Formula & Space group & Case & Functional & Remark & Total magnetic moment per atom [μB per atom] \\
\hline
ErSeBr & Pmmn & - & MS-B86bl & not the ground state & 1.0 \\
RuIr$_{2}$Co & Pmmm & ++− spin pattern & PBEsol+SOC & - & 0.0 \\
TaV$_{2}$MoO$_{6}$ & R3 & (0001) plane strained biaxially by -1.6% & PBEsol+U & doubtful: the cells may differ in a second way, such as a distortion that only some of them made, so their differences needn't come from the stated change & 0.5 \\
Mn$_{5}$ZnGa$_{4}$ & P4/mmm & (001) plane strained biaxially by +0.8% & DFT-r2SCAN & - & 1.4 \\
Gd$_{2}$CN$_{2}$O$_{2}$ & P-3m1 & in the unit cell of Ho$_{2}$CN$_{2}$O$_{2}$ & SCAN0 & - & 2.0 \\
Co$_{2}$Ag$_{2}$Ru$_{3}$ & Cm & - & DFT-HSE06 & doubtful: it relaxed to a cell whose proportions differ from the given one's by over 8% & 1.3 \\
WV$_{2}$O$_{6}$ & C2 & FM spin arrangement & DFT-PBEsol & - & 0.4 \\
TiFe6Ge4Si2 & P6/mmm & -1.5% uniaxial strain along [1-100] & DFT-PBEsol & doubtful & 0.0 \\
Co$_{3}$Mo$_{2}$Al & P4/mmm & in the unit cell of Ti$_{3}$Mo$_{2}$Al & DFT-PBEsol & - & 0.8 \\
PuAl & P4/mmm & - & PBEsol+D3(BJ)-ATM & - & 2.3 \\
ordered MnSe$_{0.5}$Te$_{0.5}$ & Pmmn & - & WC & not the ground state & 2.3 \\
FeRhPdMn & I-4m2 & - & PBEsol+SOC & - & 0.0 \\